First-principles data

Si(100)-(2×1) with the dangling bond of every dimer atom saturated by one H, surface Si atom (bonded to H and 2 Si; 0.1 Å above the adsorbate-free surface's top heavy atom) beside adsorbed atomic H, surface concentration Γ = 0.85 nm⁻² by r²SCAN+rVV10 (remark: a bond of the surface opens) -> Si–H bond length 1.49 Å, d_Si-Si 2.32 Å
adsorbate-free Ta(110), Si atom (in H2Si2; bonded to H and Si, and to 4 Ta of the surface; one of 2 alike) of reacted Si2H6 (split into H2Si2 (on Ta) and 4 × H (on Ta)), surface concentration Γ = 0.81 nm⁻² by r²SCAN+rVV10 (remark: other products may be lower) -> Si–H bond length 1.49 Å, d_Si-Si 2.58 Å, minimum Si–Ta bond distance to the substrate 2.53 Å, longest Si–Ta(surf) bond length 3.08 Å, height above the topmost non-hydrogen atom of the adsorbate-free surface 1.9 Å